compound & symmetry & case & method & remark & combined contribution of all gallium atoms to the net spin magnetisation [electrons] & combined contribution of all nitrogen atoms to the net spin magnetisation [electrons] & combined contribution of all oxygen atoms to the net spin magnetisation [electrons] & combined contribution of all zinc atoms to the net spin magnetisation [electrons] \\
\hline
β-Ga₂O₃ & C2/m & Zn-N pair (Zn(Ga)–N(O)), charge +2, spin 1, on the Ga site with 4 O at a mean 1.84 Å and the O site with 3 Ga at a mean 1.91 Å, about C1 symmetry & PBEsol on HSE06 geometries & the ground state is unsure & 0.07 & 1.21 & 0.67 & 0.06 \\